First-principles data

crystal & symmetry & case & method & remark & isotropic ⁹¹Zr HFCC [MHz] \\
\hline
monoclinic ZrO2 & P21/c & Nb_Zr-Si_Zr, charge -1, spin 1, about C1 symmetry, nucleus: Zr with 7 O at 2.07 to 2.26 Å, 3.45 Å from the atom with the most spin & PBEsol on HSE06 geometries & hardly checked against measurements for such a metal; the isotropic part is numerically unsure by about 3 MHz; the isotropic part lacks core polarization & -4.21 \\